Relaxed structures from a DFT study of pyridine adsorbed on bare Nb(110)

They can include metastable forms and reference structures, such as a clean host or a free molecule. Learned potentials proposed many of the starting structures, and made any amorphous part.

A slab (C5H5NNb64), relaxed in r2SCAN+rVV10 with the first 32 atoms held:
75
Lattice="11.4108 0 0 -3.8036 10.7582 0 0 0 28" pbc="T T F"
Nb 0.951 1.345 5
Nb 3.804 1.345 5
Nb 6.656 1.345 5
Nb 9.509 1.345 5
Nb 0 4.034 5
Nb 2.853 4.034 5
Nb 5.705 4.034 5
Nb 8.558 4.034 5
Nb -0.951 6.724 5
Nb 1.902 6.724 5
Nb 4.755 6.724 5
Nb 7.607 6.724 5
Nb -1.902 9.413 5
Nb 0.951 9.413 5
Nb 3.804 9.413 5
Nb 6.656 9.413 5
Nb 0 0 7.329
Nb 2.853 0 7.329
Nb 5.705 0 7.329
Nb 8.558 0 7.329
Nb -0.951 2.689 7.329
Nb 1.902 2.689 7.329
Nb 4.755 2.689 7.329
Nb 7.607 2.689 7.329
Nb -1.902 5.379 7.329
Nb 0.951 5.379 7.329
Nb 3.804 5.379 7.329
Nb 6.656 5.379 7.329
Nb -2.853 8.069 7.329
Nb 0 8.069 7.329
Nb 2.853 8.069 7.329
Nb 5.705 8.069 7.329
Nb 0.01 4.044 9.623
Nb 2.845 4.042 9.631
Nb 5.692 4.04 9.646
Nb 8.555 4.045 9.645
Nb -0.941 6.727 9.633
Nb 1.907 6.735 9.621
Nb 0.959 1.336 9.652
Nb 3.797 1.345 9.668
Nb 6.643 1.357 9.714
Nb 9.51 1.356 9.683
Nb 4.747 6.71 9.655
Nb 7.613 6.716 9.683
Nb -1.895 9.407 9.656
Nb 0.954 9.423 9.665
Nb 3.806 9.392 9.671
Nb 6.672 9.405 9.713
Nb 2.828 0.04 11.913
Nb -0.933 2.719 11.859
Nb 1.853 2.723 11.904
Nb 4.623 2.774 11.895
Nb 7.521 2.778 11.91
Nb -1.828 5.342 11.897
Nb 6.726 5.305 11.914
Nb 0.972 5.411 11.868
Nb 3.821 5.364 11.886
Nb -2.74 7.992 11.914
Nb -0.033 8.095 11.883
Nb -3.724 10.732 11.911
Nb 5.668 0.012 12.027
Nb 8.578 0.102 11.99
Nb 5.736 7.986 12.015
Nb 2.836 8.079 11.967
N 5.439 9.315 13.563
C 4.19 8.633 13.827
C 7.124 0.218 13.949
C 2.993 9.528 13.854
C 5.752 10.589 14.032
C 8.451 0.703 14.245
H 6.318 0.88 14.293
H 10.563 0.029 14.411
H 2.225 9.188 14.552
H 8.586 1.679 14.7
H 4.245 7.941 14.668

A slab (C5H5NNb64), relaxed in r2SCAN+rVV10 with the first 32 atoms held:
75
Lattice="11.4108 0 0 -3.8036 10.7582 0 0 0 28" pbc="T T F"
Nb 0.951 1.345 5
Nb 3.804 1.345 5
Nb 6.656 1.345 5
Nb 9.509 1.345 5
Nb 0 4.034 5
Nb 2.853 4.034 5
Nb 5.705 4.034 5
Nb 8.558 4.034 5
Nb -0.951 6.724 5
Nb 1.902 6.724 5
Nb 4.755 6.724 5
Nb 7.607 6.724 5
Nb -1.902 9.413 5
Nb 0.951 9.413 5
Nb 3.804 9.413 5
Nb 6.656 9.413 5
Nb 0 0 7.329
Nb 2.853 0 7.329
Nb 5.705 0 7.329
Nb 8.558 0 7.329
Nb -0.951 2.689 7.329
Nb 1.902 2.689 7.329
Nb 4.755 2.689 7.329
Nb 7.607 2.689 7.329
Nb -1.902 5.379 7.329
Nb 0.951 5.379 7.329
Nb 3.804 5.379 7.329
Nb 6.656 5.379 7.329
Nb -2.853 8.069 7.329
Nb 0 8.069 7.329
Nb 2.853 8.069 7.329
Nb 5.705 8.069 7.329
Nb 0.953 1.342 9.621
Nb 9.528 1.33 9.642
Nb 0.006 4.035 9.647
Nb 7.61 6.73 9.637
Nb -1.919 9.434 9.64
Nb 6.655 9.416 9.626
Nb 3.807 1.349 9.655
Nb 6.674 1.332 9.665
Nb 2.856 4.027 9.68
Nb 5.717 4.026 9.727
Nb 8.578 4.016 9.653
Nb -0.969 6.744 9.651
Nb 1.887 6.734 9.724
Nb 4.756 6.731 9.69
Nb 0.933 9.426 9.653
Nb 3.801 9.412 9.653
Nb 0.004 0.003 11.898
Nb 2.825 0.069 11.894
Nb 7.725 2.594 11.905
Nb -0.871 2.671 11.897
Nb 1.913 2.705 11.89
Nb 6.812 5.308 11.897
Nb -1.893 5.379 11.906
Nb 0.788 5.47 11.934
Nb 5.699 8.065 11.913
Nb 8.481 8.094 11.896
Nb -0.128 8.16 11.91
Nb 2.728 8.178 11.948
Nb 1.917 10.733 11.917
Nb 4.809 10.69 11.904
Nb 4.878 2.584 12.017
Nb 3.799 5.403 12.087
N 4.378 3.962 13.748
C 2.993 4.131 13.873
C 5.202 5.097 13.88
C 2.413 5.432 13.999
H 2.416 3.227 14.128
H 6.258 4.88 14.114
C 4.665 6.406 14.078
C 3.254 6.594 14.051
H 1.346 5.521 14.251
H 5.34 7.228 14.337
H 2.814 7.567 14.308

A slab (C5H5NNb64), relaxed in rev-vdW-DF2 with the first 32 atoms held:
75
Lattice="11.4062 0 0 -3.8021 10.7539 0 0 0 27.9888" pbc="T T F"
Nb 0.951 1.345 4.998
Nb 3.803 1.345 4.998
Nb 6.653 1.345 4.998
Nb 9.505 1.345 4.998
Nb 0 4.032 4.998
Nb 2.852 4.032 4.998
Nb 5.703 4.032 4.998
Nb 8.555 4.032 4.998
Nb -0.951 6.721 4.998
Nb 1.901 6.721 4.998
Nb 4.753 6.721 4.998
Nb 7.604 6.721 4.998
Nb -1.901 9.409 4.998
Nb 0.951 9.409 4.998
Nb 3.803 9.409 4.998
Nb 6.653 9.409 4.998
Nb 0 0 7.326
Nb 2.852 0 7.326
Nb 5.703 0 7.326
Nb 8.555 0 7.326
Nb -0.951 2.688 7.326
Nb 1.901 2.688 7.326
Nb 4.753 2.688 7.326
Nb 7.604 2.688 7.326
Nb -1.901 5.377 7.326
Nb 0.951 5.377 7.326
Nb 3.803 5.377 7.326
Nb 6.653 5.377 7.326
Nb -2.852 8.066 7.326
Nb 0 8.066 7.326
Nb 2.852 8.066 7.326
Nb 5.703 8.066 7.326
Nb 0.009 4.041 9.63
Nb 2.851 4.039 9.64
Nb 5.694 4.039 9.649
Nb 8.549 4.045 9.649
Nb -0.944 6.729 9.643
Nb 1.907 6.734 9.625
Nb 0.962 1.335 9.655
Nb 3.804 1.343 9.675
Nb 6.646 1.354 9.716
Nb 9.504 1.351 9.687
Nb 4.748 6.712 9.658
Nb 7.607 6.721 9.686
Nb -1.895 9.407 9.661
Nb 0.958 9.42 9.669
Nb 3.807 9.393 9.678
Nb 6.667 9.405 9.714
Nb 2.836 0.037 11.915
Nb -0.935 2.715 11.852
Nb 1.864 2.723 11.902
Nb 4.644 2.762 11.9
Nb 7.527 2.776 11.908
Nb 6.716 5.317 11.915
Nb -1.834 5.351 11.895
Nb 0.977 5.414 11.868
Nb 3.827 5.369 11.886
Nb -2.752 8.003 11.92
Nb -0.023 8.097 11.886
Nb -3.726 10.73 11.909
Nb 5.677 0.007 12.037
Nb 8.579 0.1 12.015
Nb 5.734 7.992 12.024
Nb 2.841 8.083 11.97
N 5.418 9.297 13.596
C 4.168 8.611 13.858
C 2.969 9.506 13.892
C 7.104 0.203 13.974
C 5.736 10.569 14.079
C 8.432 0.69 14.283
H 6.292 0.877 14.307
H 10.555 0.01 14.452
H 2.191 9.165 14.59
H 8.566 1.676 14.735
H 4.225 7.895 14.69

A slab (C5H5NNb64), relaxed in vdW-DF2 with the first 32 atoms held:
75
Lattice="11.7131 0 0 -3.9044 11.0433 0 0 0 28.742" pbc="T T F"
Nb 0.976 1.381 5.133
Nb 3.905 1.381 5.133
Nb 6.832 1.381 5.133
Nb 9.761 1.381 5.133
Nb 0 4.141 5.133
Nb 2.929 4.141 5.133
Nb 5.856 4.141 5.133
Nb 8.785 4.141 5.133
Nb -0.976 6.902 5.133
Nb 1.952 6.902 5.133
Nb 4.881 6.902 5.133
Nb 7.809 6.902 5.133
Nb -1.952 9.662 5.133
Nb 0.976 9.662 5.133
Nb 3.905 9.662 5.133
Nb 6.832 9.662 5.133
Nb 0 0 7.523
Nb 2.929 0 7.523
Nb 5.856 0 7.523
Nb 8.785 0 7.523
Nb -0.976 2.76 7.523
Nb 1.952 2.76 7.523
Nb 4.881 2.76 7.523
Nb 7.809 2.76 7.523
Nb -1.952 5.521 7.523
Nb 0.976 5.521 7.523
Nb 3.905 5.521 7.523
Nb 6.832 5.521 7.523
Nb -2.929 8.283 7.523
Nb 0 8.283 7.523
Nb 2.929 8.283 7.523
Nb 5.856 8.283 7.523
Nb 0.988 1.373 9.905
Nb 3.916 1.375 9.931
Nb 0.005 4.147 9.891
Nb 2.931 4.142 9.898
Nb 5.848 4.145 9.902
Nb 8.777 4.153 9.899
Nb -0.977 6.909 9.897
Nb 1.952 6.906 9.865
Nb 4.875 6.893 9.914
Nb 7.803 6.908 9.943
Nb -1.951 9.66 9.912
Nb 0.988 9.67 9.921
Nb 6.833 1.38 9.978
Nb 9.747 1.381 9.951
Nb 3.915 9.649 9.958
Nb 6.835 9.66 9.978
Nb 2.923 0.036 12.213
Nb -0.975 2.776 12.154
Nb 1.925 2.794 12.207
Nb 4.784 2.819 12.204
Nb 7.745 2.855 12.19
Nb -1.888 5.499 12.201
Nb 3.942 5.503 12.188
Nb 6.889 5.476 12.225
Nb 1.005 5.561 12.169
Nb -2.852 8.224 12.226
Nb -0.038 8.314 12.185
Nb -3.826 11.03 12.171
Nb 2.889 8.269 12.255
Nb 8.795 0.111 12.395
Nb 5.892 8.204 12.358
Nb 1.939 11.018 12.359
N 5.441 9.439 14.014
C 4.163 8.746 14.237
C 2.974 9.643 14.313
C 7.191 0.046 14.462
C 5.707 10.672 14.63
C 8.518 0.485 14.842
H 6.386 0.694 14.811
H 2.168 9.269 14.941
H 4.221 7.989 15.018
H 6.713 10.88 14.977
H 8.652 1.447 15.32
